First-principles data

When Si migration by the vacancy mechanism in NbN in P-6m2 (on Nb's site, paired with a vacancy of Nb) is calculated with r2SCAN meta-GGA, the QTAIM charge of Si in the ground-state configuration is 2.65 e, the m_Si, lowest-energy state is 0.0 μB, the relaxation volume in the lowest-energy state is -5.3 Å3 and the shortest Si-N distance in the lowest-energy state is 1.74 Å.
We ran r2SCAN meta-GGA on Si on Ta's site in Ta2N in P-31m and found that its net Bader charge of silicon is -0.04 e, its atomic magnetic moment of silicon is 0.0 μB, its V_rel is -1.0 Å3 and its shortest silicon-nitrogen distance is 2.00 Å.